Simulation summary

Calculations on the reaction CH3CH2I* → CH3CHI* + H* on Ru(0001) precovered with 9.8 CO per nm² (1.02 nm² cell) with harmonic transition-state theory on r²SCAN+rVV10//rev-vdW-DF2 (remark: the same calculation in rev-vdW-DF2 missed its lab check on clean surfaces' barriers; any barrier to entering the layer is left out; further bonds break past the saddle) yield a log10(reaction probability per collision from the gas) at 300 °C, site blocking by the layer ignored of -0.8.

Calculations on Mo(acac)3* → Mo(CH3C(O)CC(CH3)O)(acac)2* + H* on NH-modified Mo(110) (NH coverage 6.8 nm⁻²) (1.75 nm² cell, acac: acetylacetonate) with harmonic transition-state theory on RPBE//rev-vdW-DF2 (remark: may be too fast, as any rise to the separated fragments isn't counted) yield a log10(reaction probability per collision from the gas) at 300 °C, site blocking by the layer ignored of -24.3.

With harmonic transition-state theory on RPBE//rev-vdW-DF2, we obtain for the reaction (CH3)3CNH2* → CH3C(CH2)(CH3)NH2* + H* on Ir(111) precovered with 2.5 Me-amd per nm² (1.61 nm² cell, Me-amd: N,N'-dimethylacetamidinate) (remark: any barrier to entering the layer is left out; may be too fast, as any rise to the separated fragments isn't counted) a log10(reaction probability per collision from the gas) at 300 °C, site blocking by the layer ignored of -22.2.